HfZr2TiO8 [P-42m], neutral Ti-on-Zr antisite, 24-atom cell / DFT (PBE) / computed largest spacing between adjacent energy levels near the Fermi level: 2.646 eV / computed HOMO-LUMO energy gap ΔEHL: 2.646 eV
triclinic Cd2HgZnSe4 (cadmium mercury zinc selenide) [P1, No. 1] / hybrid DFT (HSE06) / computed largest spacing between adjacent energy levels near the Fermi level: 1.034 eV / computed HOMO-LUMO energy gap ΔEHL: 1.034 eV
SbRhS4, Bi substituting for S (next to 3 Rh) in a sheet, 6.25% Bi / r2SCAN+D3(BJ)-ATM / computed largest spacing between adjacent energy levels near the Fermi level: 0.213 eV / computed HOMO-LUMO energy gap ΔEHL: 0.000 eV
SnGe2O6 [C2/c], Sb substituting for Sn, 1 in 4 / DFT (r2SCAN) / computed largest spacing between adjacent energy levels near the Fermi level: 2.310 eV / computed HOMO-LUMO energy gap ΔEHL: 0.000 eV